Calculated properties

We ran LAK on r²SCAN geometries on an In atom (bonded to 5 O at 2.08 to 2.22 Å) (the lower in coupling of 2 such) in amorphous In-Zn oxide (In:Zn = 5:1) (defect-free, quenched sample 5) (remark: such values missed their lab check, which had only other elements; a learned potential made the glass) and found that its nuclear quadrupole interaction constant C_Q(¹¹⁵In) is 240 MHz. When randomly placed Ru atoms on Al sites in Ru2Al3 (space group I4/mmm) (6.0 per 100 lattice sites, or 10% of the Al sites, begun with parallel moments) is calculated with PBEsol, the closest Ru···Ru contact is 2.45 Å, the shortest Ru–Al distance is 2.46 Å and the closest Al···Al contact is 2.63 Å. We ran PBEsol ΔSCF on r²SCAN+rVV10 geometries on a C atom (in C9H21O3Ti; bonded to 3 H and C; one of 6 alike) of the adsorbed product of the step Ti(OiPr)4 → Ti(OiPr)3* + OiPr* on clean TiN(100) surface (at a coverage of 0.86/nm²) (remark: not checked against measurements; not fully relaxed in its magnetic state; the product may have lower forms; the hole is probably overscreened in this small cell) and found that its core-level C 1s binding-energy shift (relative to C bonded to 3 H and C in gaseous Ti(OiPr)4, after adding the adsorbate-free surface's work function) is -1.22 eV. When O_i in a-In-Ga-Zn-O (In:Ga:Zn = 2:1:3) (averaged over sites) is calculated with r2SCAN (remark: a learned potential made the glass; not checked against measurements; it may sooner change its charge at most sites; a lower hop is often missed), the lowest single-hop barrier (charge 0, the O-O bond passes to another pair of O) is 1.09 eV. We ran PBEsol on adsorbed Si* on the (111) facet of cubic copper (space group Fm-3m, cubic) (surface: vicinal (557) (no reconstruction), step: type A (close-packed, square microfacet), terrace width: 12.4 Å, coverage: 1 Si per 7.6 Å of step, site: terrace-center fcc, coordination: 3 terrace Cu) and found that its height relative to the unrelaxed terrace is 1.66 Å and its d<sub>min</sub>(Si-Cu) is 2.27 Å. When a Si dangling bond (backed by three Si, a centre of the Pb family) near the interface of SiO<sub>2</sub>/Si(001) (0.9 Å into the Si from interface 1, total charge 0, reaction: Si-Cl + H2O → Si-OH + HCl) is calculated with r²SCAN+rVV10 (remark: one path at one site in one model; not checked against measurements), the initial-state energy E<sub>IS</sub> referenced to the isolated neutral passivated dangling bond and H<sub>2</sub>O(g) is -0.39 eV and the transition state (TS) energy with the non-interacting neutral passivated defect and H<sub>2</sub>O gas molecule as the reference is 1.15 eV. When an ordered monolayer of the thiol C7H8S (R-SH → RS* + ½ H2, R = benzyl) on pristine Ta(110) (4.35 molecules/nm², 2 per cell) is calculated with rev-vdW-DF2 (remark: not checked against measurements), the φ (uncoated substrate) is 5.02 eV. When the breaking of the germanium–germanium bond in Ge(GeH<sub>3</sub>)<sub>2</sub>(OH)-GeH<sub>3</sub> (a molecular model of germanium) by the HF<sub>2</sub>⁻ anion with the NH<sub>4</sub>⁺ cation in water (3 more waters included explicitly, 1 mol dm⁻³ etchant with its components already associated, proceeds directly with no adduct) is calculated with ωB97M-V/C-PCM//B3LYP-D4 (remark: this method missed its lab check; ωB97M-V's barriers for Ge and SiGe are far above those from measured etch rates), the effective activation Gibbs energy at 25 °C (maximum rise above the lowest preceding minimum, reactants included) is 140.8 kJ mol⁻¹ and the log10(k<sub>Eyring</sub>/s⁻¹) per bond at 25 °C with 1 mol/L pre-associated etchant is -11.9. When an O atom (bonded to 3 Ga; 3.86 Å from the defect) at an O vacancy with two H 3.9 and 4.1 Å away (charge 0; as two H on metals; the missing O was bonded to 3 Ga; the metals nearest to the vacant site are Ga at 2.1 Å, Ga at 2.1 Å, Ga at 2.8 Å, Ga at 2.9 Å and Ga at 2.9 Å) in a-InGaO (In:Ga = 1:5) is calculated with LAK on r²SCAN geometries (remark: such values missed their lab check; a learned potential made the glass; includes a lasting rearrangement of the glass), the electric quadrupole coupling constant C_Q of the O-17 nucleus is 4.78 MHz. When the etch step (*N)2(*NH)SiH + HF(g) → (*N)2(*NH)SiF + H2(g) (HF replacing H) on (0001) β-Si<sub>3</sub>N<sub>4</sub> bearing 6.0 Si-H bonds and 6.0 NH groups per nm² (1.50 nm² slab model) is calculated with transition-state theory on HSE06-D3(BJ)//r²SCAN+rVV10 (remark: r2SCAN+rVV10 missed its lab check on barriers), the log10 reaction rate (s⁻¹ per free site, from gas, 1 Torr, 25 °C) is -17.9, the log10 reaction rate (s⁻¹ per free site, from gas, 1 Torr, 250 °C) is -9.1, the log10 reaction rate (s⁻¹ per free site, from gas, 1 Torr, 600 °C) is -4.3, the log10 of the rate constant in s⁻¹ for reaction from the adsorbed state at 25 °C is -15.0, the log10 of the rate constant in s⁻¹ for reaction from the adsorbed state at 250 °C is -3.2 and the log10 of the rate constant in s⁻¹ for reaction from the adsorbed state at 600 °C is 3.1. We ran RPBE//r²SCAN+rVV10 on the etch step (*O)2(*S)SiF + HF(g) + NH3(g) → (*O)2SiF2 + *SH + NH3(g) (HF breaking the Si-S back bond, with NH3 as the proton's relay; S in place of one of the site's O neighbours) on α-cristobalite SiO2(101) with 4.9 single silanols per nm² (1.63 nm² cell) (remark: r2SCAN+rVV10 missed its lab check on barriers; a proton is already shared or passed in the adsorbed state) and found that its activation barrier relative to the adsorbed reactants is 1.36 eV and its effective activation energy E<sub>a</sub>,eff (largest rise from any state to any subsequent state, desorption included) is 1.49 eV. We ran HISS on N_O point defect close to the interface of amorphous SiO<sub>2</sub> on amorphous InGaZnO<sub>4</sub> (site with 2 Si and 1 Zn neighbors in amorphous SiO<sub>2</sub>, 1.3 Å away from interface 1) (remark: one site in one model; shallow levels aren't counted) and found that its stable charge state q at E<sub>F</sub> = E<sub>V</sub> (amorphous InGaZnO<sub>4</sub>) is 1 e and its stable charge state with the Fermi level at the conduction band minimum of a-InGaZnO<sub>4</sub> is -1 e. When Mg<sub>Sc</sub> in cubic scandium sesquioxide (6-coordinate Sc site, mean Sc–O bond length 2.12 Å, spin-only moments 2 μB (charge +1) and 1 μB (charge 0)) is calculated with HSE06 (remark: the same atoms are lower as another defect), the offset ΔQ of the potential energy curve minima for charge states +1 and 0 is 2.11 amu^½ Å and the maximum ionic displacement between the +1 and 0 charge states is 0.21 Å. We ran ωB97X-D3(BJ) on the homogeneous gas reaction in which GeCl(CH<sub>3</sub>)<sub>3</sub> and Al(CH<sub>3</sub>)<sub>3</sub> swap ligands to yield Ge(CH<sub>3</sub>)<sub>4</sub> and Al(CH<sub>3</sub>)<sub>2</sub>Cl and found that its newly formed Ge–C bond distance in product 1 is 1.95 Å, its Ge–C Mayer bond order in the first product (new bond) is 1.05, its net atomic charge of Ge in the first product by Hirshfeld partitioning is 0.40 e, its length of the newly formed Al–Cl bond in the second product is 2.11 Å, its BO_Mayer(Al–Cl) of the new bond in product 2 is 1.14 and its Hirshfeld atomic charge of Al in the second reaction product is 0.58 e. We ran LAK on r²SCAN geometries on a Zn atom (bonded to 3 O and 1 H; to 4 O without the defect; 2.00 Å from the defect) at an O vacancy holding one H (charge +1; as H on metal; the missing O was bonded to 4 Zn; nearest metals Zn at 1.8 Å, Zn at 1.8 Å, Zn at 2.0 Å, Zn at 2.4 Å and Zn at 3.1 Å) in a-InZnO (In:Zn = 1:2) (remark: such values missed their lab check; a learned potential made the glass) and found that its ⁶⁷Zn quadrupolar coupling constant C_Q is 47.4 MHz. When the band of the antisymmetric Al-O stretch of OH bonded to three Al (mixed with the skeletal bend at Al bonded to six O; one mode per cell) at the reacting site after the step O-SiMe3* + AlMe3 → O-AlMe2* + SiMe4 (earlier: SiMe3(NMe2) binds at O-H and loses NMe2 as HNMe2) on hydroxylated α-Al<sub>2</sub>O<sub>3</sub>(0001) surface with 15.3 bridging OH groups per nm² (A<sub>cell</sub> = 1.4 nm²) is calculated with rev-vdW-DF2 (remark: not checked against measurements; the product may have lower forms; less sure, as it couples to atoms that were held), the IR intensity per cell with the field normal to the surface is 13 km/mol.